GePN3 (P21, no. 4) / r²SCAN / hole mass (along b): 1.4 m_e / hole mass (at 3° from the normal to the ab plane): 2.8 m_e / hole mass (at 3° from a): 5.6 m_e
Cs2PaI8 (C2/m) / r2SCAN+rVV10 / nearest neighbours (Pa–I): 2.94 Å / nearest neighbours (I–I): 3.26 Å / nearest neighbours (Cs–I): 3.65 Å
ScIn5 (Cmmm, no. 65) / r²SCAN / colour CIELAB (L*): 89 / colour CIELAB (a*): 1 / colour CIELAB (b*): 0.00 / colour CIELAB (C*): 1
Na2Ga2Te3Se (C2, no. 5) / r2SCAN+rVV10 / electrons per atom (filled shells, Ga 4s): 1.1 / band centre from the valence band top (filled shells, Ga 4s): -6.85 eV / electrons per atom (filled shells, Ga 4p): 1.9 / electrons per atom (filled shells, Te 5s): 1.7 / band centre from the valence band top (filled shells, Te 5s): -10.50 eV / electrons per atom (filled shells, Te 5p): 4.5
Na3FeO3 (P21/c, no. 14) / r2SCAN+U / net moment: 0.00 μB per atom
IrGa2Al6 (P-62m, no. 189) / r²SCAN / mean Bader charge (Ir): -4.93 e / mean Bader charge (Ga): -1.87 e / mean Bader charge (Al): 1.45 e
Ca3Cd2Ga (P-3m1, no. 164) / r²SCAN / interband ε2 (3 eV): 6.1 / interband ε2 (5 eV): 4.4
TaCrMn (Imma, no. 74) / r²SCAN / log moment slope with log volume: 4.10 / hydrostatic bulk modulus: 187 GPa
Cs2HfCl4F2 (C2/m, no. 12) / r2SCAN+rVV10 / electron density of states mass: 5.1 m_e / effective density of conduction states at 300 K: 2.9e+20 per cm³ / distance to the next conduction band: 0.90 eV / hole mass: 2.3 m_e / hole density of states mass: 3.6 m_e / effective density of valence states at 300 K: 1.7e+20 per cm³
MgPtZn4 (P6/mmm, no. 191) / r²SCAN / plasma frequency: 7.09 eV / rms Fermi velocity: 11.2 ×10⁵ m/s / resistivity times mean free path: 11.3 ×10⁻¹⁶ Ω m² / lowest plasma frequency: 5.67 eV / highest plasma frequency: 7.71 eV / resistivity times mean free path along best axis: 9.74 ×10⁻¹⁶ Ω m²
CrTi3Te6 (R-3) / r²SCAN / bulk modulus: 44 GPa
Na3I2Br (Immm) / r2SCAN+rVV10 / energy of formation: -1.57 eV per atom